ScInSeTe2 (space group R3m) / r2SCAN+D3(BJ) / density: 5.710 g/cm³ / mean distance to the nearest neighbour: 2.837 Å
AuIn2 (space group Fm-3m), -1.5% biaxial strain in the (110) plane / DFT (r2SCAN) / density: 10.08 g/cm³ / mean distance to the nearest neighbour: 2.822 Å / shortest distance from In to its first shell of neighbours: 2.822 Å / longest distance from In to its first shell of neighbours: 2.852 Å / strain normal to the (110) plane: 1.884 % [experiment: unstrained AuIn2 (Fm-3m): density = 10.3 g/cm³]
lithium aluminate (space group #194) / hybrid DFT (HSE06) / density: 2.831 g/cm³ / mean distance to the nearest neighbour: 1.791 Å / lattice constant a: 2.862 Å / lattice constant c: 10.90 Å / mean distance from the Li site to its 2 nearest neighbours: 1.747 Å [experiment: LiAlO2 (phase not stated): density = 2.55 g/cm³]
intermetallic PtRhNiAl3 (space group #65) / DFT (r2SCAN) / density: 9.227 g/cm³ / mean distance to the nearest neighbour: 2.543 Å
intermetallic RhAg7 (space group #225) / DFT-PBEsol / density: 11.01 g/cm³ / mean distance to the nearest neighbour: 2.839 Å / lattice constant a: 8.030 Å / mean distance from the Rh site to its 12 nearest neighbours: 2.839 Å
intermetallic MgFeIrSn (space group #216) / DFT (r2SCAN) / density: 10.30 g/cm³ / mean distance to the nearest neighbour: 2.736 Å / lattice constant a: 6.318 Å / mean distance from the Fe site to its 8 nearest neighbours: 2.736 Å
La2OS2 (space group #129) / r2SCAN+D3(BJ) / density: 4.963 g/cm³ / mean distance to the nearest neighbour: 2.580 Å / lattice constant a: 4.092 Å / lattice constant c: 14.30 Å / mean distance from the La site to its first shell of neighbours: 2.652 Å
intermetallic InNi4 (space group #71), ferromagnetic (110) planes stacked antiferromagnetically / DFT (r2SCAN) / density: 9.402 g/cm³ / mean distance to the nearest neighbour: 2.444 Å